Ti hopping between interstitial positions in α-quartz GeO₂ in P3₁21 (path: the lowest for long-range travel, charge +2) was studied in DFT (PBEsol) (remark: not checked against measurements), where its lowest principal value of the migration dipole tensor, P_saddle − ⟨P_ground⟩ with the ground state averaged over its orientations (positive when it dilates the lattice) equals -8.3 eV, its middle eigenvalue of ΔP = P_saddle − ⟨P_ground state⟩, with ⟨ ⟩ the average over orientations (positive for lattice expansion) equals -4.4 eV and its largest eigenvalue of ΔP_ij = P_ij(saddle) − ⟨P_ij(ground state)⟩ averaged over orientations (positive for lattice expansion) equals 2.4 eV. Vanadium hopping between interstitial positions in fluorite CaF₂ (path: the lowest for long-range travel, charge +2) was studied in DFT (PBEsol) (remark: depends on the cell's size; the supercell may bias an open shell's anisotropy; not checked against measurements), where its lowest principal value of the migration dipole tensor, P_saddle − ⟨P_ground⟩ with the ground state averaged over its orientations (positive when it dilates the lattice) equals 0.3 eV, its middle eigenvalue of ΔP = P_saddle − ⟨P_ground state⟩, with ⟨ ⟩ the average over orientations (positive for lattice expansion) equals 5.3 eV and its largest eigenvalue of ΔP_ij = P_ij(saddle) − ⟨P_ij(ground state)⟩ averaged over orientations (positive for lattice expansion) equals 15.1 eV. Ga hopping between interstitial positions in zinc-blende InP in F-43m (path: the lowest for long-range travel, charge +3) was studied in r2SCAN meta-GGA (remark: this method missed its lab check), where its lowest principal value of the migration dipole tensor, P_saddle − ⟨P_ground⟩ with the ground state averaged over its orientations (positive when it dilates the lattice) equals 1.0 eV, its middle eigenvalue of ΔP = P_saddle − ⟨P_ground state⟩, with ⟨ ⟩ the average over orientations (positive for lattice expansion) equals 5.4 eV and its largest eigenvalue of ΔP_ij = P_ij(saddle) − ⟨P_ij(ground state)⟩ averaged over orientations (positive for lattice expansion) equals 6.1 eV. P migration by the vacancy mechanism in θ-TaN in P-6m2 (path: the lowest for long-range travel within one plane, on N's site, paired with a vacancy of N) was studied in DFT (PBEsol) (remark: a rival form or path lies close; a doubtful electronic state; not checked against measurements), where its lowest principal value of the migration dipole tensor, P_saddle − ⟨P_ground⟩ with the ground state averaged over its orientations (positive when it dilates the lattice) equals -2.2 eV, its middle eigenvalue of ΔP = P_saddle − ⟨P_ground state⟩, with ⟨ ⟩ the average over orientations (positive for lattice expansion) equals -1.4 eV and its largest eigenvalue of ΔP_ij = P_ij(saddle) − ⟨P_ij(ground state)⟩ averaged over orientations (positive for lattice expansion) equals 10.2 eV. Pd hopping between interstitial positions in wurtzite ZnO (path: the lowest for long-range travel within one plane, charge +1) was studied in r2SCAN meta-GGA (remark: a rival form or path lies close; the supercell may bias an open shell's anisotropy; not checked against measurements), where its lowest principal value of the migration dipole tensor, P_saddle − ⟨P_ground⟩ with the ground state averaged over its orientations (positive when it dilates the lattice) equals -2.4 eV, its middle eigenvalue of ΔP = P_saddle − ⟨P_ground state⟩, with ⟨ ⟩ the average over orientations (positive for lattice expansion) equals -1.4 eV and its largest eigenvalue of ΔP_ij = P_ij(saddle) − ⟨P_ij(ground state)⟩ averaged over orientations (positive for lattice expansion) equals 5.8 eV. Within HSE06 hybrid DFT, N migration by the vacancy mechanism in zinc-blende ZnS in F-43m (path: the lowest for long-range travel, on S's site, paired with a vacancy of S, charge +1) (remark: not checked against measurements) is found to have a lowest principal value of the migration dipole tensor, P_saddle − ⟨P_ground⟩ with the ground state averaged over its orientations (positive when it dilates the lattice) of -4.8 eV, a middle eigenvalue of ΔP = P_saddle − ⟨P_ground state⟩, with ⟨ ⟩ the average over orientations (positive for lattice expansion) of 5.8 eV and a largest eigenvalue of ΔP_ij = P_ij(saddle) − ⟨P_ij(ground state)⟩ averaged over orientations (positive for lattice expansion) of 9.7 eV. P hopping between interstitial positions in cubic Sc₂O₃ in Ia-3 (path: the lowest for long-range travel, charge -1) was studied in HSE06 hybrid DFT (remark: a rival form or path lies close; not checked against measurements), where its lowest principal value of the migration dipole tensor, P_saddle − ⟨P_ground⟩ with the ground state averaged over its orientations (positive when it dilates the lattice) equals -7.5 eV, its middle eigenvalue of ΔP = P_saddle − ⟨P_ground state⟩, with ⟨ ⟩ the average over orientations (positive for lattice expansion) equals 0.1 eV and its largest eigenvalue of ΔP_ij = P_ij(saddle) − ⟨P_ij(ground state)⟩ averaged over orientations (positive for lattice expansion) equals 15.4 eV. Within r2SCAN meta-GGA, Mn hopping between interstitial positions in cubic Y₂O₃ (path: the lowest for long-range travel, charge +2) (remark: a rival form or path lies close; the supercell may bias an open shell's anisotropy; not checked against measurements) is found to have a lowest principal value of the migration dipole tensor, P_saddle − ⟨P_ground⟩ with the ground state averaged over its orientations (positive when it dilates the lattice) of -8.3 eV, a middle eigenvalue of ΔP = P_saddle − ⟨P_ground state⟩, with ⟨ ⟩ the average over orientations (positive for lattice expansion) of 1.6 eV and a largest eigenvalue of ΔP_ij = P_ij(saddle) − ⟨P_ij(ground state)⟩ averaged over orientations (positive for lattice expansion) of 4.2 eV. Ru hopping between interstitial positions in zircon-type HfSiO₄ (path: the lowest for long-range travel along one line, charge +1) was studied in HSE06 hybrid DFT (remark: a change of spin could lower the barrier; the supercell may bias an open shell's anisotropy; not checked against measurements), where its lowest principal value of the migration dipole tensor, P_saddle − ⟨P_ground⟩ with the ground state averaged over its orientations (positive when it dilates the lattice) equals -1.9 eV, its middle eigenvalue of ΔP = P_saddle − ⟨P_ground state⟩, with ⟨ ⟩ the average over orientations (positive for lattice expansion) equals 4.0 eV and its largest eigenvalue of ΔP_ij = P_ij(saddle) − ⟨P_ij(ground state)⟩ averaged over orientations (positive for lattice expansion) equals 5.0 eV. Vacancy-mediated N diffusion on the O sublattice in bromellite (BeO) (path: the lowest for long-range travel within one plane, charge -1) was studied in HSE06 hybrid DFT (remark: a rival form or path lies close; not checked against measurements), where its lowest principal value of the migration dipole tensor, P_saddle − ⟨P_ground⟩ with the ground state averaged over its orientations (positive when it dilates the lattice) equals 2.7 eV, its middle eigenvalue of ΔP = P_saddle − ⟨P_ground state⟩, with ⟨ ⟩ the average over orientations (positive for lattice expansion) equals 3.8 eV and its largest eigenvalue of ΔP_ij = P_ij(saddle) − ⟨P_ij(ground state)⟩ averaged over orientations (positive for lattice expansion) equals 13.0 eV. He migration by the interstitial mechanism in α-Ti in P63/mmc (path: the lowest for long-range travel) was studied in DFT (PBEsol) (remark: a rival form or path lies close; this method missed its lab check), where its lowest principal value of the migration dipole tensor, P_saddle − ⟨P_ground⟩ with the ground state averaged over its orientations (positive when it dilates the lattice) equals -3.2 eV, its middle eigenvalue of ΔP = P_saddle − ⟨P_ground state⟩, with ⟨ ⟩ the average over orientations (positive for lattice expansion) equals 1.4 eV and its largest eigenvalue of ΔP_ij = P_ij(saddle) − ⟨P_ij(ground state)⟩ averaged over orientations (positive for lattice expansion) equals 2.1 eV. Sb hopping between interstitial positions in cassiterite (SnO₂) (path: the lowest for long-range travel along one line, charge +3) was studied in DD-r²SCAN (remark: not checked against measurements), where its lowest principal value of the migration dipole tensor, P_saddle − ⟨P_ground⟩ with the ground state averaged over its orientations (positive when it dilates the lattice) equals -24.0 eV, its middle eigenvalue of ΔP = P_saddle − ⟨P_ground state⟩, with ⟨ ⟩ the average over orientations (positive for lattice expansion) equals 7.4 eV and its largest eigenvalue of ΔP_ij = P_ij(saddle) − ⟨P_ij(ground state)⟩ averaged over orientations (positive for lattice expansion) equals 10.8 eV. Au hopping between interstitial positions in zinc-blende GaP (path: the lowest for long-range travel, charge +1) was studied in r2SCAN meta-GGA (remark: a rival form or path lies close; not checked against measurements), where its lowest principal value of the migration dipole tensor, P_saddle − ⟨P_ground⟩ with the ground state averaged over its orientations (positive when it dilates the lattice) equals -5.6 eV, its middle eigenvalue of ΔP = P_saddle − ⟨P_ground state⟩, with ⟨ ⟩ the average over orientations (positive for lattice expansion) equals -2.2 eV and its largest eigenvalue of ΔP_ij = P_ij(saddle) − ⟨P_ij(ground state)⟩ averaged over orientations (positive for lattice expansion) equals 6.7 eV. Within HSE06 hybrid DFT, C hopping between interstitial positions in zinc-blende AlAs in F-43m (path: the lowest for long-range travel, charge -2) (remark: a rival form or path lies close; not checked against measurements) is found to have a lowest principal value of the migration dipole tensor, P_saddle − ⟨P_ground⟩ with the ground state averaged over its orientations (positive when it dilates the lattice) of 1.7 eV, a middle eigenvalue of ΔP = P_saddle − ⟨P_ground state⟩, with ⟨ ⟩ the average over orientations (positive for lattice expansion) of 2.9 eV and a largest eigenvalue of ΔP_ij = P_ij(saddle) − ⟨P_ij(ground state)⟩ averaged over orientations (positive for lattice expansion) of 5.0 eV. F hopping between interstitial positions in zinc-blende CdTe in F-43m (path: the lowest for long-range travel, charge -1) was studied in HSE06 hybrid DFT (remark: not checked against measurements), where its lowest principal value of the migration dipole tensor, P_saddle − ⟨P_ground⟩ with the ground state averaged over its orientations (positive when it dilates the lattice) equals -2.7 eV, its middle eigenvalue of ΔP = P_saddle − ⟨P_ground state⟩, with ⟨ ⟩ the average over orientations (positive for lattice expansion) equals -2.0 eV and its largest eigenvalue of ΔP_ij = P_ij(saddle) − ⟨P_ij(ground state)⟩ averaged over orientations (positive for lattice expansion) equals 3.1 eV. Within DFT (PBEsol), He hopping between interstitial positions in zinc-blende GaAs (path: the lowest for long-range travel, charge 0) (remark: the same calculation in r2SCAN missed its lab check) is found to have a lowest principal value of the migration dipole tensor, P_saddle − ⟨P_ground⟩ with the ground state averaged over its orientations (positive when it dilates the lattice) of -1.8 eV, a middle eigenvalue of ΔP = P_saddle − ⟨P_ground state⟩, with ⟨ ⟩ the average over orientations (positive for lattice expansion) of 2.7 eV and a largest eigenvalue of ΔP_ij = P_ij(saddle) − ⟨P_ij(ground state)⟩ averaged over orientations (positive for lattice expansion) of 2.7 eV. Within HSE06 hybrid DFT, Br hopping between interstitial positions in rhombohedral AlLaO₃ in R-3c (path: the lowest for long-range travel, charge +1) (remark: rough, as the host's stress is far from linear; a rival form or path lies close; an unconfirmed saddle; depends on the cell's size; not checked against measurements) is found to have a lowest principal value of the migration dipole tensor, P_saddle − ⟨P_ground⟩ with the ground state averaged over its orientations (positive when it dilates the lattice) of -13.0 eV, a middle eigenvalue of ΔP = P_saddle − ⟨P_ground state⟩, with ⟨ ⟩ the average over orientations (positive for lattice expansion) of -5.4 eV and a largest eigenvalue of ΔP_ij = P_ij(saddle) − ⟨P_ij(ground state)⟩ averaged over orientations (positive for lattice expansion) of 18.0 eV. Hf hopping between interstitial positions in c-BN (path: the lowest for long-range travel, charge +2) was studied in DFT (PBEsol) (remark: not checked against measurements), where its lowest principal value of the migration dipole tensor, P_saddle − ⟨P_ground⟩ with the ground state averaged over its orientations (positive when it dilates the lattice) equals -15.1 eV, its middle eigenvalue of ΔP = P_saddle − ⟨P_ground state⟩, with ⟨ ⟩ the average over orientations (positive for lattice expansion) equals -4.8 eV and its largest eigenvalue of ΔP_ij = P_ij(saddle) − ⟨P_ij(ground state)⟩ averaged over orientations (positive for lattice expansion) equals 11.7 eV. Mn hopping between interstitial positions in periclase (MgO) (path: the lowest for long-range travel, charge +2) was studied in r2SCAN meta-GGA (remark: a rival form or path lies close; the supercell may bias an open shell's anisotropy; not checked against measurements), where its lowest principal value of the migration dipole tensor, P_saddle − ⟨P_ground⟩ with the ground state averaged over its orientations (positive when it dilates the lattice) equals -18.1 eV, its middle eigenvalue of ΔP = P_saddle − ⟨P_ground state⟩, with ⟨ ⟩ the average over orientations (positive for lattice expansion) equals 8.3 eV and its largest eigenvalue of ΔP_ij = P_ij(saddle) − ⟨P_ij(ground state)⟩ averaged over orientations (positive for lattice expansion) equals 10.7 eV. Within DFT (PBEsol), S hopping between interstitial positions in monoclinic ZrO₂ (path: the lowest for long-range travel within one plane, charge +2) (remark: a rival form or path lies close; not checked against measurements) is found to have a lowest principal value of the migration dipole tensor, P_saddle − ⟨P_ground⟩ with the ground state averaged over its orientations (positive when it dilates the lattice) of 2.9 eV, a middle eigenvalue of ΔP = P_saddle − ⟨P_ground state⟩, with ⟨ ⟩ the average over orientations (positive for lattice expansion) of 11.8 eV and a largest eigenvalue of ΔP_ij = P_ij(saddle) − ⟨P_ij(ground state)⟩ averaged over orientations (positive for lattice expansion) of 21.9 eV.